- LaCu4AsP2 [P4/nmm], neutral As vacancy, 32-atom cell: r2SCAN meta-GGA mean outward shift of the defect site's first shell of neighbours -0.146 Å, largest shift of a host atom 0.192 Å
- ZrIrGa5 [P4/mmm], neutral Ir vacancy, 28-atom cell, from the pure elements: optB88-vdW (remark: doubtful: it includes the strain energy of another functional's geometry) formation energy 1.07 eV
- LaScPd2 [P4/mmm], (110) surface, 11.9 Å film: HSE06 hybrid DFT (remark: doubtful: it includes the strain energy of another functional's geometry) surface energy 0.86 J/m²
- monoclinic Al2 Ba2 Ge2 Hg1 Zn3 [C2]: BLYP (remark: doubtful: it includes the strain energy of another functional's geometry) formation energy -0.49 eV per atom
- monoclinic Ni5 Ta1 [C2/m]: EAM (force field) (remark: without LO-TO splitting) highest zone-center phonon frequency 300 cm⁻¹
- rhombohedral Bi3 Ga4 S8 Sb1 [R-3m]: DFT (PBEsol) volume 22.1 Å³ per atom
- hexagonal Mo3 S4 Te4 W1 [P-6m2], neutral V_S (next to 3 W), calculated in a cell of 48 atoms: HSE06 hybrid DFT theoretical gap between filled and empty levels 0.000 eV
- orthorhombic Al5 As3 Ga1 P3 [Pmm2], neutral P_Al (site 5 of 5), 24 atoms per supercell, pure elements as reference: PET-OMAD-S (machine-learned potential) formation energy 2.40 eV